r2SCAN meta-GGA gives ordered AuScSe0.5S1.5 (Cm) a reciprocal of the direction-averaged inverse hole effective mass of 0.675 m₀.
r2SCAN meta-GGA gives Ag1 In2 Li1 S1 Se3 (P1) a reciprocal of the direction-averaged inverse hole effective mass of 0.446 m₀, a frequency of the highest optical mode at Γ in the computed cell of 350.5 1/cm and an enthalpy of mixing ΔH_mix from the I-4 end members LiAgIn2S4 and LiAgIn2Se4 of 1.628 meV per atom.
OFR2 gives O2 S1 Sb2 (Pnnm) a reciprocal of the direction-averaged inverse hole effective mass of 0.589 m₀.
optB88-vdW gives Hf1 S1 Se3 Sn1 (P3m1) (remark: doubtful: the gap is so narrow that the bands may be inverted) a reciprocal of the direction-averaged inverse hole effective mass of 0.265 m₀.
GGA-PBEsol predicts that silver tetraiodozincate (P-42m) has a reciprocal of the direction-averaged inverse hole effective mass of 0.491 m₀, a Hill shear modulus of 6.99 GPa, a Hill-averaged Young's modulus of 18.60 GPa, a C11 of 24.40 GPa and a C12 of 12.37 GPa.
GGA-PBEsol gives CaMgS2 (P4/mmm) a reciprocal of the direction-averaged inverse hole effective mass of 0.444 m₀, a Hill shear modulus of 45.62 GPa, a Hill-averaged Young's modulus of 111.9 GPa, a C11 of 127.1 GPa and a C12 of 47.44 GPa.
TM gives Cd1 Cl6 Sn1 (R-3) (remark: doubtful) a reciprocal of the direction-averaged inverse hole effective mass of 2.862 m₀.
r2SCAN meta-GGA predicts that Bi1 Na2 S4 Sc1 (P2/m) (remark: doubtful) has a reciprocal of the direction-averaged inverse hole effective mass of 0.821 m₀.
r²SCAN+D3(BJ)-ATM gives ordered Cs0.5K0.5InCl3 (R3) a reciprocal of the direction-averaged inverse hole effective mass of 1.177 m₀ and a frequency of the highest optical mode at Γ in the computed cell of 264.3 1/cm.
DFT-LDA gives Al1 Au1 Se2 (P4_2/m) a reciprocal of the direction-averaged inverse hole effective mass of 0.520 m₀, a Hill shear modulus of 7.79 GPa, a Hill-averaged Young's modulus of 20.78 GPa, a C11 of 25.77 GPa and a C12 of 19.64 GPa.
r²SCAN+rVV10 gives ordered K0.75Rb0.25ClF (Amm2) (remark: doubtful) a reciprocal of the direction-averaged inverse hole effective mass of 2.863 m₀.
r2SCAN meta-GGA gives Be1 Bi1 Ca2 Sb1 (Cmc2_1) a reciprocal of the direction-averaged inverse hole effective mass of 0.300 m₀.